Computed values

compound & space group & system & method & remark & result \\
\hline
ErLiS2 & R-3m, no. 166 & - & PET-OMat-S (machine-learned potential) & - & volume 20 Å³/atom \\
ZnNb3 & Pm-3n, no. 223 & neutral Zn-on-Nb antisite defect (Zn_Nb), 32-atom supercell & r2SCAN & - & mean outward shift of the defect site's first shell of neighbours 0.002 Å; largest shift of a host atom 0.085 Å \\
AuNb2C (11-20) & R3m, no. 160 & 9.4 Å thin film & PBEsol & - & work function 3.5 eV \\
ZnHg2Cd3Te6 & Pm, no. 6 & neutral Hg vacancy (V_Hg) (site 2 of 2), relative to the pure elements, supercell of 24 atoms & optB88-vdW & doubtful: it includes the strain energy of another functional's geometry & formation energy 1.8 eV \\
V2GaC & P63/mmc & Nb substituting for Ga, 1 in 8 & LDA & doubtful: it includes the strain energy of another functional's geometry & substitution energy 1.0 eV \\
Cd5S3Se2 & C2 & neutral S vacancy (site 2 of 2), 30-atom cell, from the pure elements & r2SCAN & - & formation energy 3.1 eV \\
tetragonal platinum(II) sulfide & - & Be-on-Pt substitution (Be_Pt), 1 out of 16 & HSE06 & doubtful: it includes the strain energy of another functional's geometry & substitution energy 0.2 eV \\
Mn2PuSi2 & I4/mmm, no. 139 & - & PBEsol+SOC & - & computed band gap 0.0 eV \\
Cr2AlC (chromium aluminum carbide) & R-3m, no. 166 & Sn-on-Al substitution (Sn_Al), 1 out of 7 & PBEsol+DMFT & - & largest lasting moment of a d shell in the paramagnet 0.523 μB; largest instantaneous moment of a d shell 1.973 μB \\
HfPbTl2S4 & C2/c, no. 15 & neutral Pb-on-Tl antisite defect (Pb_Tl), relative to the pure elements, supercell of 32 atoms & r²SCAN+rVV10 & - & formation energy 1.1 eV \\
In4PdIrBa2 (010) & Amm2, no. 38 & 9.0 Å thin film & r²SCAN+D3(BJ)-ATM & doubtful: it includes the strain energy of another functional's geometry & surface energy 1.0 J/m2 \\
PtCs3O4 & I4/mmm, no. 139 & Se-on-O substitution (Se_O), 1 out of 16 & rev-vdW-DF2 & doubtful: it includes the strain energy of another functional's geometry & substitution energy 2.1 eV \\
Ga2GeO5 & Pnnm, no. 58 & Cd-on-Ga substitution (Cd_Ga) (6-fold site), 1 out of 8 & r²SCAN+rVV10 & doubtful: it includes the strain energy of another functional's geometry & substitution energy 4.1 eV \\
Sr2MgIr3Sb4 & P-4m2 & neutral Sb vacancy (site 1 of 3), 30-atom cell, from the pure elements & r2SCAN & - & formation energy 2.5 eV \\
AlMo (001) & Fd-3m, no. 227 & 4.6 Å thin film & PBEsol & - & work function 4.1 eV \\
Al (aluminum) & P4132, no. 213 & - & mBEEF & - & density of states within about 0.4 eV of the Fermi level 0.378 states/eV per atom \\